DFT results

O/W(110) (single adatom)
functional: r²SCAN+rVV10
distance to the closest W atom at the energetically most favorable site: 2.05 Å
vertical distance above the outermost atom of the clean surface, at the minimum-energy site: 1.21 Å
Bader charge in the ground-state adsorption site: -1.17 e
unsigned Hirshfeld spin moment of the adatom in its ground-state adsorption site: 0.00 Bohr magnetons